DFT results

[PBEsol ΔSCF on r²SCAN+rVV10 geometries] (2×2)-O/Ru(0001) (0.25 ML, hcp hollow), Cl atom (in Cl3Hf; bonded to Hf) of the adsorbed product of the step HfCl4 → HfCl3* + Cl*, coverage 0.99 per nm² (remark: its lab check passed, but had no case like this; the product may have lower forms): Cl 2p3/2 core-level binding energy (CLBE, Fermi-level reference, aligned to one measured peak) = 198.18 eV
[r²SCAN ΔSCF on r²SCAN+rVV10 geometries] hydroxylated α-Al2O3(0001) slab carrying 15.3 bridging OH groups per square nanometer of surface, Cl atom (in ClHSi; bonded to Si) of the adsorbed product of the step O-H* + O-SiHCl2* → (O)2SiHCl* + HCl (earlier: SiHCl3 binds at O-H and loses Cl as HCl), coverage 0.73 per nm² (remark: its lab check passed, but had no case like this; the product may have lower forms): Cl 2p3/2 binding energy (referenced to the vacuum level of the adsorbate-free surface, calibrated to one measured line) = 203.53 eV
[r²SCAN ΔSCF on r²SCAN+rVV10 geometries] Mo(110) with one threefold-site O atom per two top-layer Mo atoms (2×1 periodicity), Cl atom (bonded to 3 Mo of the surface) of reacted BCl3 (split into BCl2 (on Mo and O) and Cl (on Mo)), coverage 0.89 per nm² (remark: its lab check passed, but had no case like this; other products may be lower): Cl 2p3/2 core-level binding energy (CLBE, Fermi-level reference, aligned to one measured peak) = 198.92 eV